Computed values

compound  symmetry  system  method  result
titanium vanadium silicide (TiVSi2)  Immm  (1 0 0) facet, film thickness 5.1 Å  DFT (r2SCAN)  calculated bandgap energy 0.00 eV
copper manganese nickel arsenide (Cu2MnNiAs2)  P21/m  -  MACE-MPA-0 (machine-learned potential)  formation energy -0.06 eV per atom
copper sulfide (CuS)  Cmcm  (0 0 1) facet, film thickness 13.2 Å  DFT (LDA)  work function 4.00 eV
ZnMg5Si2O10  C2/m  -  DFT (PBE)  me* 0.37 m_e
Ga2B3N2P3  Cm  -  DFT (LDA)  atomic volume 11.8 Å³ per atom
aluminum gallium arsenide (AlGa5As6)  Cm  -  DFT (PBE)  atomic volume 23.9 Å³ per atom
ZrSnS4  Imma  (110) surface, 7.7 Å film  DFT (PBEsol)  specific surface energy 0.42 J/m²
SiGe3N4O2  P1  -  DFT (PBE)  atomic volume 13.7 Å³ per atom